First-principles data

monoclinic HfO2 (P2_1/c, monoclinic), Sn_{Hf}-Ti_{Hf} complex, charge -1, spin 1/2, about C1 symmetry, nucleus: O with 1 Hf at 2.01 Å, 1 Ti at 2.04 Å and 1 Sn at 2.08 Å, 2.04 Å from the atom with the most spin / r2SCAN on HSE06 geometries / quadrupole coupling eQVzz/h of ¹⁷O 1.73 MHz / net spin on the atom (in its Voronoi cell) 0.013 electrons
amorphous SiO2 with 2.1 OSiMe3 and 2.1 OH per nm², C atom (in C5H8O2; bonded to H and 2 C) of reacted acetylacetone (enol) (turned into C6H11O2 (with CH3 from the slab, on Si)), coverage 0.69 per nm² / PBEsol ΔSCF on r2SCAN+rVV10 geometries (remark: its lab check passed, but had no case like this; one small patch, and a learned potential made the glass; the surface is metastable, as it has a lower form; other products may be lower) / core-level C 1s binding energy (from the vacuum level of the adsorbate-free surface, calibrated to one measured line) 288.79 eV